When NaNbCl6 (P21/c) is calculated with r2SCAN+rVV10, the average QTAIM atomic volume of Na is 9.2 Å3, the average QTAIM atomic volume of Nb is 10.8 Å3 and the average QTAIM atomic volume of Cl is 30.0 Å3.
We ran r²SCAN on GeV2S4 (C2/m) and found that its average QTAIM atomic volume of Ge is 15.6 Å3, its average QTAIM atomic volume of V is 9.7 Å3 and its average QTAIM atomic volume of S is 23.2 Å3.
We ran r²SCAN on La2Co3Si5 (Ibam) and found that its average QTAIM atomic volume of La is 19.4 Å3, its average QTAIM atomic volume of Co is 14.3 Å3 and its average QTAIM atomic volume of Si is 15.9 Å3.
We ran r²SCAN on Zr4Co7Ge6 (Im-3m) and found that its average QTAIM atomic volume of Zr is 13.0 Å3, its average QTAIM atomic volume of Co is 13.0 Å3 and its average QTAIM atomic volume of Ge is 16.5 Å3.
We ran r²SCAN on Ru4AlGe3 (P4/mmm) and found that its average QTAIM atomic volume of Ru is 16.7 Å3, its average QTAIM atomic volume of Al is 5.2 Å3 and its average QTAIM atomic volume of Ge is 11.9 Å3.
We ran r²SCAN on YSc2 (R-3m) and found that its average QTAIM atomic volume of Y is 27.4 Å3 and its average QTAIM atomic volume of Sc is 25.1 Å3.
We ran r²SCAN on Ba4Mg (I4/mmm) and found that its average QTAIM atomic volume of Ba is 58.5 Å3 and its average QTAIM atomic volume of Mg is 55.0 Å3.
We ran r²SCAN on Mn3Pd12Zn (P4/mmm) and found that its average QTAIM atomic volume of Mn is 10.8 Å3, its average QTAIM atomic volume of Pd is 16.0 Å3 and its average QTAIM atomic volume of Zn is 11.2 Å3.
We ran r²SCAN on Cu3Ag (C2/c) and found that its average QTAIM atomic volume of Cu is 12.2 Å3 and its average QTAIM atomic volume of Ag is 15.4 Å3.
We ran r2SCAN+rVV10 on LaAuSnTe3 (Cmcm) and found that its average QTAIM atomic volume of La is 22.6 Å3, its average QTAIM atomic volume of Au is 25.9 Å3, its average QTAIM atomic volume of Sn is 26.1 Å3 and its average QTAIM atomic volume of Te is 36.5 Å3.
When CuV6O15 (P1) is calculated with r2SCAN+U, the average QTAIM atomic volume of Cu is 12.3 Å3, the average QTAIM atomic volume of V is 6.8 Å3 and the average QTAIM atomic volume of O is 13.7 Å3.
We ran r²SCAN on SrLa2HfO6 (R3) and found that its average QTAIM atomic volume of Sr is 16.5 Å3, its average QTAIM atomic volume of La is 19.7 Å3, its average QTAIM atomic volume of Hf is 10.3 Å3 and its average QTAIM atomic volume of O is 15.5 Å3.
When Ag4Zn5Ga2 (C2/m) is calculated with r²SCAN, the average QTAIM atomic volume of Ag is 17.7 Å3, the average QTAIM atomic volume of Zn is 14.8 Å3 and the average QTAIM atomic volume of Ga is 17.0 Å3.
When TlAgGa2Cl8 (R-3) is calculated with r2SCAN+rVV10, the average QTAIM atomic volume of Tl is 32.0 Å3, the average QTAIM atomic volume of Ag is 19.4 Å3, the average QTAIM atomic volume of Ga is 10.9 Å3 and the average QTAIM atomic volume of Cl is 29.1 Å3.
When Eu4Bi2O (I4/mmm) is calculated with r2SCAN+rVV10, the average QTAIM atomic volume of Eu is 22.0 Å3, the average QTAIM atomic volume of Bi is 50.2 Å3 and the average QTAIM atomic volume of O is 14.2 Å3.
We ran r²SCAN on Ni2Pd4Zn (C2/m) and found that its average QTAIM atomic volume of Ni is 11.2 Å3, its average QTAIM atomic volume of Pd is 15.4 Å3 and its average QTAIM atomic volume of Zn is 11.0 Å3.